Simulation summary

Formula & System & Method & Remark & Result \\
\hline
M-phase (P21/c) ZrO$_2$ (001) film with 6 layers of metal ions and vacuum on both sides & with 1 H2O taken up on each face per 27 Å² cell & r2SCAN+rVV10 & this method missed its lab check & surface energy (mean of both faces, relative to the crystal and free H2O at 0 K) 0.55 J/m²; energy change from the bare film (per H2O taken up, negative if favorable) -2.140 eV \\
M-phase (P21/c) HfO$_2$ (110) film with 4 layers of metal ions and vacuum on both sides & bare & r2SCAN on r2SCAN+rVV10 geometries & not checked against measurements & surface energy (mean of both faces) 1.59 J/m²; energy relative to the bulk monoclinic (P21/c) phase 941.6 meV per cation; magnitude of the difference between its faces' vacuum levels 0.00 eV \\
a free-standing (-111) film of 5 cation layers cut from monoclinic (P21/c) Hf0.5Zr0.5O2 & Hf and Zr in alternate planes, with 6 H2O taken up on each face per 44 Å² cell & r2SCAN on r2SCAN+rVV10 geometries & the same calculation in r2SCAN+rVV10 missed its lab check & surface energy (mean of both faces, relative to the crystal and free H2O at 0 K) -0.90 J/m²; energy change from the bare film (per H2O taken up, negative if favorable) -0.960 eV \\
free-standing (101)-cut membrane of rutile-structured TiO$_2$ (P42/mnm) comprising 6 cationic layers & at -2% biaxial strain, bare & one-shot HSE06 on r2SCAN+rVV10 orbitals and geometries & not checked against measurements & surface energy (mean of both faces, relative to the equally strained crystal) 1.14 J/m² \\